## non-crystalline In–Ga–Zn oxide with [In]:[Ga]:[Zn] = 4:2:3, In atom (neighbours O at 2.09, 2.11, 2.12, 2.15 and 2.17 Å; nearest metal Zn at 3.07 Å; 3.59 Å from the defect) at interstitial H (charge +1; as a hydroxyl; nearest metals Zn at 2.3 Å, In at 2.6 Å, In at 2.6 Å, Zn at 2.6 Å and In at 3.0 Å)
HSE06 ΔSCF on r²SCAN geometries results
remark: not checked against measurements; a learned potential made the glass; the structure isn't a minimum in HSE06; includes a lasting rearrangement of the glass; without the cell's charged background, about 0.2 eV higher per unit of positive charge
core-level In 3d binding-energy shift (relative to its element's mean in the defect-free film): -0.13 eV

## a-SiO$_2$/a-InGaZnO$_4$ stack, In atom (bonded to 4 O at 1.95 to 2.20 Å; 3.1 Å from the defect's centre; 0.7 Å into the amorphous SiO2 from the interface) at an O vacancy with added H (charge +3; 1.2 Å into the amorphous InGaZnO4 from the interface) in a stack
PBEsol ΔSCF on HSE06 geometries results
remark: atoms' shifts narrowly missed their lab check; one small model of the interface; includes a wider rearrangement of the stack; atoms move off their sites; the passivant doesn't stay bonded at the defect; a final state kept from drawing electrons into an empty level; includes this model's interface dipole
core-level In 3d binding-energy shift (relative to the mean line inside the amorphous InGaZnO4 without the defect): 1.70 eV
initial-state part of the In 3d shift (relative to the mean line inside the amorphous InGaZnO4 without the defect): 1.49 eV
final-state (screening) part of the In 3d shift (relative to the mean line inside the amorphous InGaZnO4 without the defect): 0.21 eV

## amorphous In-Ga-Zn oxide (In:Ga:Zn = 2:3:1), In atom (neighbours O at 2.04, 2.16, 2.24, 2.28 and 2.39 Å; nearest metal Zn at 3.24 Å; 3.01 Å from the defect) at interstitial H (charge +1; as a hydroxyl; nearest metals Ga at 2.6 Å, In at 2.6 Å, Ga at 2.7 Å, In at 2.8 Å and In at 3.0 Å)
HSE06 ΔSCF on r²SCAN geometries results
remark: not checked against measurements; a learned potential made the glass; without the cell's charged background, about 0.2 eV higher per unit of positive charge
core-level In 3d binding-energy shift (relative to its element's mean in the defect-free film): 0.71 eV

## amorphous InGaZnO4 (cooled at 3 K/ps), In atom (neighbours O at 2.10, 2.11, 2.15, 2.18, 2.19 and 2.26 Å; nearest metal Ga at 2.98 Å), defect-free, quenched sample 7
HSE06 ΔSCF on r²SCAN geometries results
remark: not checked against measurements; a learned potential made the glass
core-level In 3d binding-energy shift (relative to its element's mean in the defect-free film): -0.63 eV

## amorphous In-Ga-Zn oxide (In:Ga:Zn = 1:4:1), random atom, defect-free
HSE06 ΔSCF on r²SCAN geometries results
remark: not checked against measurements; a learned potential made the glass
core-level In 3d binding-energy shift (relative to its element's mean in the defect-free film, highest of 4 sites): 0.13 eV
scatter (1σ) of the core-level In 3d binding-energy shift (over 4 sites): 0.27 eV
core-level O 1s binding-energy shift (relative to its element's mean in the defect-free film, mean over 16 sites): 0.19 eV
core-level O 1s binding-energy shift (relative to its element's mean in the defect-free film, lowest of 16 sites): -0.41 eV
core-level O 1s binding-energy shift (relative to its element's mean in the defect-free film, highest of 16 sites): 1.12 eV
scatter (1σ) of the core-level O 1s binding-energy shift (over 16 sites): 0.44 eV

## amorphous In-Ga-Zn oxide (In:Ga:Zn = 5:1:3), In atom (neighbours O at 2.04, 2.06, 2.13, 2.15 and 2.27 Å; nearest metal In at 3.17 Å; 2.32 Å from the defect) at interstitial H (charge +1; as a hydroxyl; nearest metals In at 2.3 Å, In at 2.5 Å, In at 2.6 Å, Ga at 2.6 Å and In at 3.2 Å)
HSE06 ΔSCF on r²SCAN geometries results
remark: not checked against measurements; a learned potential made the glass; without the cell's charged background, about 0.2 eV higher per unit of positive charge
core-level In 3d binding-energy shift (relative to its element's mean in the defect-free film): 0.36 eV

## a-HfO$_2$/a-InGaZnO$_4$ stack, In atom (bonded to 5 O at 2.04 to 2.26 Å; 1.4 Å into the amorphous InGaZnO4 from the interface) in a stack
HSE06 ΔSCF results
remark: atoms' shifts narrowly missed their lab check; one small model of the interface
core-level In 3d binding-energy shift (relative to the mean line inside the amorphous InGaZnO4): -0.25 eV

## non-crystalline In–Ga–Zn oxide with [In]:[Ga]:[Zn] = 1:2:1, In atom (neighbours O at 2.13, 2.14, 2.18, 2.21, 2.21 and 2.46 Å; nearest metal Zn at 3.22 Å; 2.63 Å from the defect) at interstitial H (charge +1; as a hydroxyl; nearest metals Zn at 2.4 Å, In at 2.6 Å, In at 2.6 Å, Ga at 2.9 Å and Ga at 3.0 Å)
LAK ΔSCF on r²SCAN geometries results
remark: not checked against measurements; a learned potential made the glass; without the cell's charged background, about 0.2 eV higher per unit of positive charge
core-level In 3d binding-energy shift (relative to its element's mean in the defect-free film): 0.36 eV

## non-crystalline In–Ga–Zn oxide with [In]:[Ga]:[Zn] = 2:2:1, In atom (with a share of the trapped electrons; neighbours O at 2.19, 2.28, 2.39 and 2.47 Å; nearest metal In at 2.80 Å; 2.52 Å from the defect) at interstitial H (charge -1; as a hydroxyl; nearest metals Zn at 2.2 Å, In at 2.5 Å, In at 2.6 Å, Ga at 2.7 Å and Zn at 2.7 Å)
HSE06 ΔSCF on r²SCAN geometries results
remark: not checked against measurements; a learned potential made the glass; metals trap two of the electrons, and in HSE06 such forms are almost never as stable as charge +1; includes a lasting rearrangement of the glass; without the cell's charged background, about 0.2 eV higher per unit of positive charge
core-level In 3d binding-energy shift (relative to its element's mean in the defect-free film): 0.00 eV

## indium gallium oxide (amorphous, 1 In per 1 Ga), In atom (with a share of the trapped electrons; neighbours O at 2.08, 2.14, 2.17 and 2.50 Å; nearest metal Ga at 2.55 Å; 2.19 Å from the defect) at an O vacancy (charge 0; the missing O was bonded to 1 In and 2 Ga; nearest metals Ga at 1.6 Å, In at 2.2 Å, Ga at 3.1 Å, Ga at 3.7 Å and In at 3.8 Å)
HSE06 ΔSCF on r²SCAN geometries results
remark: not checked against measurements; a learned potential made the glass
core-level In 3d binding-energy shift (relative to its element's mean in the defect-free film): -0.56 eV

## non-crystalline In–Ga–Zn oxide with [In]:[Ga]:[Zn] = 1:1:4, In atom (with a share of the trapped electrons; neighbours O at 2.08, 2.12, 2.17 and 2.17 Å; nearest metal Ga at 2.77 Å; 2.55 Å from the defect) at an O vacancy holding one H (charge -1; as H on metal; the missing O was bonded to 1 In and 2 Zn; nearest metals Zn at 1.9 Å, Zn at 1.9 Å, In at 2.5 Å, Zn at 3.0 Å and Ga at 3.1 Å)
r²SCAN ΔSCF results
remark: not checked against measurements; a learned potential made the glass; metals trap two of the electrons, and in HSE06 such forms are almost never as stable as charge +1; includes a lasting rearrangement of the glass; without the cell's charged background, about 0.2 eV higher per unit of positive charge
core-level In 3d binding-energy shift (relative to its element's mean in the defect-free film): -0.22 eV

## non-crystalline In–Ga–Zn oxide with [In]:[Ga]:[Zn] = 3:1:2, In atom (neighbours O at 2.07, 2.08, 2.16, 2.41 and 2.61 Å; H at 1.92 Å; nearest metal Zn at 3.24 Å; 1.92 Å from the defect) at an O vacancy holding one H (charge +1; as H on metal; the missing O was bonded to 3 In; nearest metals In at 2.0 Å, In at 2.0 Å, In at 2.2 Å, Ga at 3.5 Å and Zn at 3.7 Å)
LAK ΔSCF on r²SCAN geometries results
remark: not checked against measurements; a learned potential made the glass; without the cell's charged background, about 0.2 eV higher per unit of positive charge
core-level In 3d binding-energy shift (relative to its element's mean in the defect-free film): 0.32 eV

## indium gallium oxide (amorphous, 1 In per 5 Ga), metal with a share of the trapped electrons at an O vacancy (charge 0)
r²SCAN ΔSCF results
remark: not checked against measurements; a learned potential made the glass
core-level In 3d binding-energy shift (relative to its element's mean in the defect-free film, mean over 4 sites where that is In): -0.40 eV
core-level In 3d binding-energy shift (relative to its element's mean in the defect-free film, lowest of 4 sites where that is In): -0.68 eV
core-level In 3d binding-energy shift (relative to its element's mean in the defect-free film, highest of 4 sites where that is In): -0.05 eV
scatter (1σ) of the core-level In 3d binding-energy shift (over 4 sites where that is In): 0.26 eV

## zinc-blende InP (F-43m), N on P's site, charge 0, atom: In with 1 N at 2.25 Å and 3 P at 2.59 Å, 2.2 Å from the defect
r²SCAN ΔSCF results
remark: such values missed their lab check, which had only other elements; one k-point can split like atoms by about 0.3 eV
core-level In 3d binding-energy shift (relative to the perfect crystal): 0.13 eV
initial-state part of the In 3d shift (relative to the perfect crystal): 0.05 eV
final-state (screening) part of the In 3d shift (relative to the perfect crystal): 0.08 eV

## amorphous In-Ga-Zn oxide (In:Ga:Zn = 3:2:1), In atom (neighbours O at 2.16, 2.24, 2.24, 2.24, 2.26 and 2.40 Å; H at 1.86 Å; nearest metal In at 3.06 Å; 1.86 Å from the defect) at interstitial H (charge -1; as H on metal; nearest metals In at 1.9 Å, In at 1.9 Å, Zn at 2.7 Å, In at 3.2 Å and In at 3.3 Å)
LAK ΔSCF on r²SCAN geometries results
remark: not checked against measurements; a learned potential made the glass; usually not the lowest form at this charge; without the cell's charged background, about 0.2 eV higher per unit of positive charge
core-level In 3d binding-energy shift (relative to its element's mean in the defect-free film): -0.28 eV

## indium zinc oxide (amorphous, 1 In per 2 Zn), metal atom (of those within 4 Å) whose 1s level changes most at an O vacancy (charge +2)
HSE06 ΔSCF on r²SCAN geometries results
remark: not checked against measurements; a learned potential made the glass; without the cell's charged background, about 0.2 eV higher per unit of positive charge; some sites aren't minima in HSE06; some sites include a lasting rearrangement of the glass
core-level In 3d binding-energy shift (relative to its element's mean in the defect-free film, mean over 4 sites where that is In): 0.42 eV
core-level In 3d binding-energy shift (relative to its element's mean in the defect-free film, lowest of 4 sites where that is In): 0.23 eV
core-level In 3d binding-energy shift (relative to its element's mean in the defect-free film, highest of 4 sites where that is In): 0.61 eV

## non-crystalline In–Ga–Zn oxide with [In]:[Ga]:[Zn] = 1:1:2, In atom (with a share of the trapped electrons; neighbours O at 2.14, 2.17, 2.34 and 2.45 Å; nearest metal Zn at 2.62 Å; 1.8 Å from the defect) at an O vacancy (charge 0; the missing O was bonded to 2 In and 2 Zn; nearest metals Zn at 1.7 Å, In at 1.8 Å, In at 2.5 Å, Zn at 2.6 Å and Zn at 3.5 Å)
LAK ΔSCF on r²SCAN geometries results
remark: not checked against measurements; a learned potential made the glass
core-level In 3d binding-energy shift (relative to its element's mean in the defect-free film): -0.35 eV

## non-crystalline In–Ga–Zn oxide with [In]:[Ga]:[Zn] = 2:1:1, In atom (neighbours O at 2.03, 2.06, 2.23, 2.29, 2.31 and 2.35 Å; nearest metal Zn at 2.99 Å; 2.68 Å from the defect) at interstitial H (charge +1; as a hydroxyl; nearest metals In at 2.7 Å, In at 2.7 Å, In at 2.8 Å, In at 3.2 Å and Ga at 3.4 Å)
r²SCAN ΔSCF results
remark: not checked against measurements; a learned potential made the glass; without the cell's charged background, about 0.2 eV higher per unit of positive charge
core-level In 3d binding-energy shift (relative to its element's mean in the defect-free film): 0.28 eV

## a-Al$_2$O$_3$/a-InGaZnO$_4$ stack, In atom (bonded to 2 O at 2.15 to 2.18 Å and 1 Al at 2.68 Å; 1.3 Å from the defect's centre; 1.1 Å into the amorphous Al2O3 from the interface) at an O vacancy (charge 0; 2.0 Å into the amorphous Al2O3 from the interface) in a stack
r²SCAN ΔSCF on HSE06 geometries results
remark: atoms' shifts narrowly missed their lab check; one small model of the interface; includes a wider rearrangement of the stack; not converged with the cell's size
core-level In 3d binding-energy shift (relative to the same atom without the defect): 0.02 eV

## non-crystalline In–Ga–Zn oxide with [In]:[Ga]:[Zn] = 3:1:1, In atom (with a share of the trapped electrons; neighbours O at 2.06, 2.24 and 2.25 Å; nearest metal In at 2.89 Å; 4.09 Å from the defect) at interstitial H (charge -1; as a hydroxyl; nearest metals Zn at 2.3 Å, Zn at 2.5 Å, In at 2.5 Å, In at 2.8 Å and Ga at 3.0 Å)
r²SCAN ΔSCF results
remark: not checked against measurements; a learned potential made the glass; metals trap two of the electrons, and in HSE06 such forms are almost never as stable as charge +1; includes a lasting rearrangement of the glass; without the cell's charged background, about 0.2 eV higher per unit of positive charge
core-level In 3d binding-energy shift (relative to its element's mean in the defect-free film): -0.52 eV

## rutile tin(IV) oxide, indium–hydrogen defect pair (In$_{Sn}$–H$_{i}$), charge 0, atom: In with 6 O at 2.09 to 2.29 Å, part of the defect
HSE06 ΔSCF on r²SCAN geometries results
remark: such values missed their lab check, which had only other elements
core-level In 3d binding-energy shift (relative to In on Sn's site at charge -1): 0.66 eV

## In$_2$O$_3$ in the amorphous state, In atom (with a share of the trapped electrons; neighbours O at 2.15, 2.17, 2.51 and 2.52 Å; nearest metal In at 3.09 Å; 1.71 Å from the defect) at an O vacancy (charge 0; the missing O was bonded to 3 In; nearest metals In at 1.7 Å, In at 2.1 Å, In at 2.3 Å, In at 3.3 Å and In at 4.0 Å)
HSE06 ΔSCF on r²SCAN geometries results
remark: not checked against measurements; a learned potential made the glass; the structure isn't a minimum in HSE06; it may ionize in a larger cell
core-level In 3d binding-energy shift (relative to its element's mean in the defect-free film): -0.44 eV

## a-Al$_2$O$_3$/a-In$_3$GaZn$_2$O$_8$ stack, In atom (bonded to 5 O at 2.05 to 2.40 Å; 3.2 Å from the defect's centre; 5.5 Å into the amorphous In3GaZn2O8 from the interface) at an O vacancy (charge +2; 2.8 Å into the amorphous In3GaZn2O8 from the interface) in a stack
HSE06 ΔSCF results
remark: atoms' shifts narrowly missed their lab check; one small model of the interface; includes a wider rearrangement of the stack; atoms move off their sites
core-level In 3d binding-energy shift (relative to the same atom without the defect): 0.38 eV

## HfO2 on In-terminated InAs(001), In atom (bonded to 1 H at 1.76 Å, 1 O at 2.24 Å and 2 As at 2.57 to 2.63 Å; 1.0 Å into the InAs from the interface) in a stack
r²SCAN ΔSCF on HSE06 geometries results
remark: atoms' shifts narrowly missed their lab check; one small model of the interface
core-level In 3d binding-energy shift (relative to the mean line inside the InAs): -0.06 eV

## non-crystalline In–Ga–Zn oxide with [In]:[Ga]:[Zn] = 5:1:6, In atom (neighbours O at 2.06, 2.15, 2.18 and 2.32 Å; H at 1.81 Å; nearest metal Zn at 3.10 Å; 1.81 Å from the defect) at an O vacancy holding one H (charge -1; as H on metal; the missing O was bonded to 3 In; nearest metals In at 1.9 Å, In at 2.2 Å, In at 2.4 Å, In at 2.5 Å and Ga at 3.6 Å)
HSE06 ΔSCF on r²SCAN geometries results
remark: not checked against measurements; a learned potential made the glass; it may ionize in a larger cell; metals trap two of the electrons, and in HSE06 such forms are almost never as stable as charge +1; includes a lasting rearrangement of the glass; without the cell's charged background, about 0.2 eV higher per unit of positive charge
core-level In 3d binding-energy shift (relative to its element's mean in the defect-free film): 0.23 eV

## amorphous HfO2 on amorphous InGa3Zn2O8, In atom (bonded to 3 O at 2.08 to 2.16 Å and 1 N at 2.16 Å; bonded to the added N; 6.0 Å into the amorphous InGa3Zn2O8 from the interface) at an O vacancy with added N (charge -1; 6.2 Å into the amorphous InGa3Zn2O8 from the interface) in a stack
r²SCAN ΔSCF on HSE06 geometries results
remark: atoms' shifts narrowly missed their lab check; one small model of the interface; includes a wider rearrangement of the stack
core-level In 3d binding-energy shift (relative to the same atom without the defect): -0.28 eV

## amorphous In-Ga oxide (In:Ga = 2:1), In atom (neighbours O at 2.16, 2.20, 2.24, 2.24 and 2.27 Å; H at 1.90 Å; nearest metal In at 3.27 Å; 1.9 Å from the defect) at an O vacancy holding two H (charge +2; as one H on metal and a hydroxyl; the missing O was bonded to 4 In; nearest metals In at 2.1 Å, In at 2.2 Å, In at 2.3 Å, In at 2.6 Å and In at 3.6 Å)
r²SCAN ΔSCF results
remark: not checked against measurements; a learned potential made the glass; without the cell's charged background, about 0.2 eV higher per unit of positive charge
core-level In 3d binding-energy shift (relative to its element's mean in the defect-free film): 0.09 eV

## indium gallium oxide (amorphous, 3 In per 1 Ga), In atom (neighbours O at 2.05, 2.14, 2.15, 2.19 and 2.19 Å; nearest metal Ga at 3.11 Å), defect-free, quenched sample 3
HSE06 ΔSCF on r²SCAN geometries results
remark: not checked against measurements; a learned potential made the glass
core-level In 3d binding-energy shift (relative to its element's mean in the defect-free film): 0.37 eV

## non-crystalline In–Ga–Zn oxide with [In]:[Ga]:[Zn] = 10:1:1, nearest metal to an H on metal at an O vacancy holding two H (charge 0)
r²SCAN ΔSCF results
remark: not checked against measurements; a learned potential made the glass
core-level In 3d binding-energy shift (relative to its element's mean in the defect-free film, mean over 7 sites where that is In): 0.03 eV
core-level In 3d binding-energy shift (relative to its element's mean in the defect-free film, lowest of 7 sites where that is In): -0.23 eV
core-level In 3d binding-energy shift (relative to its element's mean in the defect-free film, highest of 7 sites where that is In): 0.30 eV
scatter (1σ) of the core-level In 3d binding-energy shift (over 7 sites where that is In): 0.23 eV

## non-crystalline In–Ga–Zn oxide with [In]:[Ga]:[Zn] = 4:1:1, In atom (neighbours O at 2.10, 2.14, 2.18, 2.21 and 2.23 Å; H at 2.05 Å; nearest metal In at 3.21 Å; 2.05 Å from the defect) at an O vacancy holding two H (charge +2; as one H on metal and a hydroxyl; the missing O was bonded to 3 In and 1 Ga; nearest metals In at 2.2 Å, In at 2.2 Å, In at 2.3 Å, Ga at 2.4 Å and In at 3.1 Å)
r²SCAN ΔSCF results
remark: not checked against measurements; a learned potential made the glass; without the cell's charged background, about 0.2 eV higher per unit of positive charge
core-level In 3d binding-energy shift (relative to its element's mean in the defect-free film): -0.02 eV